DFT results

crystal & space group & system & theory & remark & result & experimental value \\
\hline
half-Heusler HfIrSb & - & - & DFT (LDA) & without LO-TO splitting & highest-frequency Γ mode without LO–TO splitting 182 cm⁻¹ & - \\
silicon & C2/m & (001) biaxial strain, ε = +3% & MGGAC & - & theoretical direct gap E_g,dir 0.757 eV & unstrained Si (Fd-3m): smallest direct gap = 3.3 eV (approximate direct optical transition threshold) \\
Nb3Al2 & P4/mbm & - & AM05 & - & theoretical band-gap energy 0.0 eV & - \\
Be2GeSiP4 & I-4 & - & DFT-HSE06 & - & theoretical direct gap E_g,dir 1.927 eV & - \\